Hg3Te2Se in Pm by DFT-PBEsol → energy relative to the composition-weighted average of HgSe and HgTe in their R3m forms 8.652 meV/atom